DFT results

KP₈ (P1)
functional: r2SCAN
net magnetization: 0.00 μ_B/atom

SnBaAg₂Se₄ (I222)
functional: r²SCAN+rVV10
net magnetization: 0.00 μ_B/atom

SnPtNi₅Te₂ (I4mm)
functional: r2SCAN
remark: the magnetic order is undecided
net magnetization: 0.00 μ_B/atom

Zr₂CTe₂ (P3̄m1)
functional: r²SCAN+rVV10
net magnetization: 0.00 μ_B/atom

NiK₂S₂ (Ibam)
functional: r²SCAN+rVV10
net magnetization: 0.00 μ_B/atom

AlAg₂LiF₆ (Fm3̄m)
functional: r2SCAN
net magnetization: 0.00 μ_B/atom

L21 AlMnCu₂
functional: r2SCAN
net magnetization: 0.94 μ_B/atom
observed: saturation moment per atom 1 μB (Heusler)

RbHgScSe3 (Cmcm)
functional: r2SCAN
net magnetization: 0.00 μ_B/atom

Fe3V3AsTe3 (R3m)
functional: r2SCAN
net magnetization: 0.00 μ_B/atom

Cs2BrClF2 (I4mm)
functional: r2SCAN
net magnetization: 0.00 μ_B/atom

YB3O6 (Ibam)
functional: r²SCAN+rVV10
net magnetization: 0.00 μ_B/atom

Hf2Ge2Te5Se (P3m1)
functional: r²SCAN+rVV10
net magnetization: 0.00 μ_B/atom

cubic Laves phase Pt₂Na
functional: r2SCAN
net magnetization: 0.00 μ_B/atom

MgAl2GeSb4 (I-4)
functional: r²SCAN+rVV10
net magnetization: 0.00 μ_B/atom

yttrium oxyiodide (P4/nmm)
functional: vdW-DF3-opt2
net magnetization: 0.00 μ_B/atom

Be₂OsHf (Amm2)
functional: r2SCAN
net magnetization: 0.00 μ_B/atom